## Ca2Cu5N3 (space group Pmmm)
r²SCAN results
magnetic moment: 0.00 μB/atom

## Ba2PF (space group P21/c)
r²SCAN results
volume: 29.4 Å³/atom

## Nb3Mn3BeSi2 (space group P-62m), double counting: fixed, bands: pbesol, kelvin: 600
PBEsol+DMFT at 600 K with a fixed double counting results
magnetic ions' share of the states at the poorer edge of the gap by DMFT, taken as 0 if there is no gap or a wide band sets it: 0.00 %

## Nb4As3 (space group Cmcm)
r²SCAN results
shear modulus: 84 GPa
Young's modulus: 217 GPa